AuBi, (10-10)-oriented slab, around 12 angstroms thick, outermost bismuth swapped out for lead / GGA-PBEsol / average DOS within approximately ±0.2 eV of the Fermi level: 0.374 states/eV per atom
BaIrNiCu(11-20) slab in R3m, d_slab = 8.4 Å / r²SCAN / average DOS within approximately ±0.2 eV of the Fermi level: 0.908 states/eV per atom